Computed values

4H-SiC (P6_3mc), complex formed by Cl at the C position and Mg at the Si position (Cl_C–Mg_Si), lowest-energy configuration for each charge state by r²SCAN (remark: not checked against measurements) → relaxation volume (charge +1, Fermi level at the valence band top) 15.7 Å³, relaxation volume (charge +1, Fermi level at the conduction band bottom) 16.1 Å³, slope of the formation energy with tensile biaxial strain in the (001) plane (charge +1, Fermi level at the valence band top) -425 meV/%, slope of the formation energy with tensile strain under uniaxial stress along [100] (charge +1, Fermi level at the valence band top, minimum over orientations) -215 meV/%, slope of the formation energy with tensile strain under uniaxial stress along [100] (charge +1, Fermi level at the valence band top, maximum over orientations) -148 meV/%
InP (F-43m), Si on P's site at the In core of the Lomer edge dislocation, Burgers vector 1/2⟨110⟩, line along ⟨110⟩, glide plane (001), core structure: 5/7 ring, one defect per 16.7 Å of line by r²SCAN (remark: this method missed its lab check in Si; the core shifts or is rebuilt, so it depends on the defects' spacing; includes the potential of a charged line, which depends on the cell; the crystal between the cell's cores is strongly sheared) → binding energy to the dislocation (positive if they attract, Fermi level at mid-gap, charge +1 at the core and -1 in the bulk) 0.48 eV, binding energy to the dislocation (positive if they attract, charge -1) 0.55 eV
hydrolytic Si–C scission aided by NH3(aq) in the Si(OH)2F-CH3 cluster representing a low-k SiCOH dielectric, 3 additional explicit water molecules, 1 M etchant, associative mechanism by ωB97M-V/C-PCM//B3LYP-D4 (remark: this method missed its lab check) → Gibbs energy barrier at 25 °C (largest rise from the reactants or any minimum reached first) 155.2 kJ/mol, log10 of the Eyring rate per bond in s⁻¹ (25 °C, 1 mol/L of etchant) -14.4
sixfold-coordinated site on ScF3(100), reaction Sc(NMe2)2* + F* → Sc vacancy + ScF(NMe2)2(g) at a top Sc atom (originally bonded to 6 F), cell area 1.62 nm² by rev-vdW-DF2//r2SCAN+rVV10 (remark: not checked against measurements; a state may be metastable; includes a rearrangement of the surface; the vacancy's form may be peculiar to r2SCAN+rVV10) → desorption energy of the etch product 4.31 eV
α-cristobalite SiO2(101) slab bearing 4.9 single silanols (≡Si-OH) per square nanometer of surface, band of the skeletal bend at C bonded to Mo and O (mixed with the skeletal bend at Mo bonded to five C and O; torsion of OH bonded to Si; the 4th highest in wavenumber of 4 such; one mode per cell) at the reacting site after the step Mo(CO)6 → Mo(CO)5* + CO, simulation cell of 1.6 nm² by rev-vdW-DF2 (remark: not checked against measurements; the product may have lower forms; less sure, as it couples to atoms that were held) → infrared intensity (per cell, field normal to the surface) 19 km/mol
Ir monomer at an A step (square microfacet) on Re(0001) by r2SCAN+rVV10 → distance to the nearest Re atom (at the step's foot) 2.53 Å, Bader charge (at the step's foot) -0.64 e, magnitude of its Hirshfeld spin moment (at the step's foot) 0.00 μB
oxidation of the Ge–Si bond in Ge(OH)3-SiH3 (a cluster model of SiGe) by aqueous H2O2 in the presence of HF, 3 additional explicit waters, 1 M preassociated etchant, alternative (not the lowest) path, multistep oxidation by ωB97M-V/C-PCM//B3LYP-D4 (remark: this method missed its lab check; rough, as a constrained structure stands in for a saddle; ωB97M-V's barriers for Ge and SiGe are far above those from measured etch rates) → Gibbs energy barrier at 25 °C (largest rise from the reactants or any minimum reached first) 89.7 kJ/mol
reaction Ir(cyclo[CCH2CH2CHCHCH2CH2CH])(Cp)* → Ir(Cp)* + cyclo[CCH2CH2CHCHCH2CH2CH]* on Ir(100) by rev-vdW-DF2 (remark: this method missed its lab check; an adsorbate's ring lies on the surface, and has nearly left its metal; the saddle is mainly another motion than the bond's breaking; further bonds break past the saddle) → activation barrier from the adsorbed reactant 1.07 eV
zinc-blende ZnS, Ni interstitial (Ni_i) by r2SCAN with HSE06 band edges (remark: a lower state may be missing; such peaks were too low in GaN) → emission peak if radiative (electron capture at charge +1) 1.34 eV
amorphous phase of In-Ga-Zn-O with 1:2:1 cation stoichiometry, In atom (with a share of the trapped electrons; neighbours O at 2.13, 2.19 and 2.25 Å; nearest metal Ga at 2.88 Å; 2.83 Å from the defect) at interstitial H (charge -1; as a hydroxyl; nearest metals Ga at 2.4 Å, Ga at 2.4 Å, In at 2.8 Å, Ga at 2.9 Å and Ga at 3.0 Å) by LAK ΔSCF on r2SCAN geometries (remark: not checked against measurements; a learned potential made the glass; it may ionize in a larger cell; metals trap two of the electrons, and in HSE06 such forms are almost never as stable as charge +1; includes a lasting rearrangement of the glass; without the cell's charged background, about 0.2 eV higher per unit of positive charge) → core-level In 3d binding-energy shift (relative to its element's mean in the defect-free film) -0.91 eV
RuTi (Pm-3m), F trapped at a vacancy of Ti, F next to 1 Ru and 4 Ti, one Ru atom moved from its own site to a site of Ti, including the vacancy's formation, F taken from HF with release of H2, removed Ti referred to the pure element by RPBE on rescaled r2SCAN geometries (remark: not checked against measurements) → solution energy (without zero-point energy) 5.03 eV, solution energy (with zero-point energy from r2SCAN) 4.97 eV
V_O defect in the interface region of a-SiO2 on a-InGaZnO4, interface model 2, depth in a-InGaZnO4 = 0.5 Å, relative to interface 1 by HSE06 (remark: one site in one model; one charge is only metastable; the glass itself may hold the carrier; includes a wider rearrangement of the stack; this method missed its lab check) → transition level above valence band of amorphous InGaZnO4 (0/-2) 3.32 eV
V_O–F complex near the a-ZrO2/a-Al2O3 interface, depth in a-Al2O3 = 0.1 Å, relative to interface 1 by HSE06 (remark: one site in one model; one charge is only metastable; the glass itself may hold the carrier; this method missed its lab check) → transition level above valence band of amorphous ZrO2 (0/-1) 5.14 eV
bixbyite In2O3 (Ia-3), complex formed by Ga at the In position and N at the O position (Ga_In–N_O), charge +2, spin 1/2, on the In site with 6 O at a mean 2.19 Å, about C1 symmetry, nucleus: In with 6 O at 2.13 to 2.34 Å, 3.32 Å from the atom with the most spin by DD-PBE0 on HSE06 geometries → quadrupole coupling eQVzz/h of ¹¹⁵In 192 MHz, net spin on the atom (in its Voronoi cell) 0.010 electrons
clean (111) surface of copper, O atom (bonded to H and C, and to Cu of the surface) of intact adsorbed tBuOH, adsorbate coverage of 1.14 per nm² by r2SCAN ΔSCF on r2SCAN+rVV10 geometries (remark: not checked against measurements) → core-level O 1s binding-energy shift (relative to O bonded to H and C in gaseous tBuOH, after adding the adsorbate-free surface's work function) -0.73 eV, initial-state part of the O 1s shift (relative to O bonded to H and C in gaseous tBuOH, after adding the adsorbate-free surface's work function) 2.12 eV, final-state (screening) part of the O 1s shift (relative to O bonded to H and C in gaseous tBuOH, after adding the adsorbate-free surface's work function) -2.85 eV
In-Zn-O in the amorphous phase (In:Zn at. ratio 5:1), O atom (bonded to 3 In and 1 Zn at 2.04 to 2.31 Å), quenched sample no. 3, free of defects by r²SCAN (remark: such values missed their lab check; a learned potential made the glass) → quadrupole coupling C_Q of ¹⁷O -1.86 MHz, field-gradient asymmetry η 0.84
fluorinated (001) surface of monoclinic HfO2 with a bridging F coverage of 7.6 nm⁻², N atom (bonded to 2 H and C, and to Hf of the surface; donating an H bond to O) of intact adsorbed aniline, adsorbate coverage of 0.95 per nm² by HSE06 ΔSCF on r2SCAN+rVV10 geometries (remark: not checked against measurements; one of several forms of this termination; the surface is metastable, as it has a lower form) → core-level N 1s binding-energy shift (relative to N bonded to 2 H and C in gaseous aniline) 0.70 eV
cyclo[CCH2CH2CHCHCH2CH2CH] adsorbed on the Rh(211) surface bearing 15.0 O per nm², A = 1.07 nm² by rev-vdW-DF2 (remark: the surface itself rearranges; the search may have missed a lower arrangement of the layer) → shortest bond from adsorbate C to surface Rh 2.04 Å, longest C-C bond length within the adsorbate 1.56 Å
second reaction intermediate in the oxidation of the Al–N bond of an AlCl2(H2O)-NH2 cluster (model of AlN) by Br2 in water, 3 further explicit waters, etchant at 1 mol/L, multistep oxidation; at this point: with the bond whole and no new group other than water on the metal after the oxidant has split by B3LYP-D4/C-PCM → Al-N distance (bond to the leaving group) 2.078 Å
amorphous Ga-Zn oxide (Ga:Zn = 5:1), Ga atom (bonded to 4 O; 2.52 Å from the defect) at interstitial H (charge -1; as a hydroxyl; nearest metals Ga at 2.4 Å, Ga at 2.5 Å, Ga at 2.5 Å, Ga at 2.7 Å and Ga at 2.9 Å) by LAK on r2SCAN geometries (remark: such values missed their lab check; a learned potential made the glass; metals trap two of the electrons; includes a lasting rearrangement of the glass) → quadrupole coupling C_Q of ⁷¹Ga 22.4 MHz
activated complex through which TaHI4 and AlH3 exchange ligands in the gas phase to form TaH2I3 and AlH2I, step 2 of the 2-step singlet mechanism by ωB97X-D3(BJ) → Ta-I distance (bond that the reaction breaks) 2.83 Å, Ta-I Mayer bond order (bond that the reaction breaks) 0.70, Al-H distance (bond that the reaction breaks) 2.11 Å, Al-H Mayer bond order (bond that the reaction breaks) 0.15, Ta-H distance (bond that the reaction forms) 1.75 Å, Ta-H Mayer bond order (bond that the reaction forms) 0.75
Si0.5Ge0.5 (100) (2×1) dimer-reconstructed surface, one H per dimer atom, with 6.5 extra O/nm², recoil ejection of SiH from the surface, E_recoil = 19.42 eV applied to SiH as a whole along the outward surface normal, 3 Si-O surface bonds, Si 1.21 Å below the topmost atom, 1.22 nm² cell, 0 K, single trajectory, desorbing fragment = kicked atoms and any ligands dragged along, minus those lost by r2SCAN molecular dynamics → force pulling the departing fragment back (at 4.81 fs) 8.25 eV/Å, force pulling the departing fragment back (at 9.77 fs) 10.69 eV/Å, force pulling the departing fragment back (at 16.8 fs) 9.15 eV/Å, force pulling the departing fragment back (at 25.07 fs) 8.22 eV/Å, force pulling the departing fragment back (at 47.26 fs) 0.47 eV/Å
initially bare Al(100), after adsorbing 18.9 N per nm², 1.27 nm² cell by r2SCAN+rVV10 (remark: a rebuilt layer, which a real surface needn't reach; from a provisional projection) → mean ICOHP of the intact back bonds to Al before the modification (lifted surface Al bonded to 4 N of the added atoms) -1.78 eV, mean ICOHP of the intact back bonds to Al after the modification (lifted surface Al bonded to 4 N of the added atoms) -0.64 eV
amorphous phase of In-Ga-Zn-O with 5:1:6 cation stoichiometry, Ga atom (bonded to 4 O; 1.68 Å from the defect) at an O vacancy (charge 0; the missing O was bonded to 2 In and 1 Ga; nearest metals In at 1.6 Å, Ga at 1.7 Å, In at 2.4 Å, Zn at 3.3 Å and In at 3.6 Å) by r²SCAN (remark: such values missed their lab check; a learned potential made the glass; it may ionize in a larger cell) → quadrupole coupling C_Q of ⁷¹Ga 10.8 MHz, field-gradient asymmetry η 0.76
ZrO2:Nd (Pca2₁, 6.25% cation-site substitution, 1.56% of O sites vacant for charge balance), Zr30Nd2O63 SQS (one configuration), (111) film strained biaxially by -2%, collective polarization reversal, anions crossing the cation planes, Pbcm-mediated by r2SCAN+rVV10 (remark: this method missed its lab check; real films switch at far lower fields) → intrinsic coercive field from the path's steepest slope (forward) 12.8 MV/cm, intrinsic coercive field from the path's steepest slope (backward) 12.5 MV/cm
rearranged hydroxylated hexagonal La2O3(0001) surface with OH groups, after substitution of Br for 7.5 OH per nm², cell area 1.20 nm² by HSE06//r2SCAN+rVV10 (remark: a rebuilt layer, which a real surface needn't reach) → lowest unoccupied level of the slab's upper half (relative to vacuum) -2.38 eV
the reaction Ni(CH2CHCH2)(Cp)* → Ni(CH2CHCH)(Cp)* + H* on Ni-terminated δ-Ni2Si(100) (axes b < a < c) precovered with 2.9 N(CH3)2 per nm², 1.05 nm² cell by RPBE//rev-vdW-DF2 (remark: the surface itself rearranges; the layer rearranges into a higher form than its reference, and a lower one may exist) → energy of the transition state relative to the gas-phase reactant 2.23 eV
PtAl2 (Fm-3m), Na in solid solution, chemical potentials bounded by the elemental phases or spontaneous vacancy formation, competing compounds not considered by optB86b-vdW on r2SCAN geometries (remark: the same calculation in r2SCAN missed its lab check) → equilibrium activation energy of diffusion by Al vacancies, from its most stable site (Pt-rich) 1.61 eV, equilibrium activation energy of diffusion by Al vacancies, from its most stable site (Al-rich) 2.93 eV
bare Ge(100), with buckled dimers (p(2×2)), band of the antisymmetric deformation of CH3 bonded to N (4 modes per cell) at the reacting site after the step SiMe3(NMe2) → SiMe3* + NMe2*, 1.3 nm² cell by rev-vdW-DF2 (remark: not checked against measurements; the product may have lower forms) → infrared intensity (per cell, field normal to the surface) 3.7 km/mol
Al vacancy close to the Si3N4/Al0.25Ga0.75N interface for the two polar orientations of Al0.25Ga0.75N, 5.8 Å deep in Al0.25Ga0.75N, measured from interface 1 (metal-polar (0001) face of Al0.25Ga0.75N against Si3N4), 4 N neighbours by HISS (remark: one site in one model; the defect moves or rebonds away from this site; a broken-symmetry spin state; the same calculation in HSE06 missed its lab check) → effective correlation energy U (charge +2) -1.21 eV, effective correlation energy U (charge +1) 0.99 eV
Si0.25Ge0.75(001)-2×1 (clean), band of the antisymmetric B-H stretch of BH2 bonded to Si (one mode per cell) at the reacting site after the step BH3(g) → BH2* + H* (at the two atoms of one dimer (bare Si and bare Si)), simulation cell of 2.5 nm² by rev-vdW-DF2 (remark: the product may have lower forms) → harmonic wavenumber 2588 cm-1
C (Fd-3m), B on C's site next to interstitial C, in its lowest form at each charge by HSE06 (remark: the spin is unsure) → lowest principal value of the elastic dipole (positive if it expands the crystal) (charge -1, Fermi level at the valence band top) 21.2 eV, middle principal value of the elastic dipole (positive if it expands the crystal) (charge -1, Fermi level at the valence band top) 21.9 eV, highest principal value of the elastic dipole (positive if it expands the crystal) (charge -1, Fermi level at the valence band top) 65.8 eV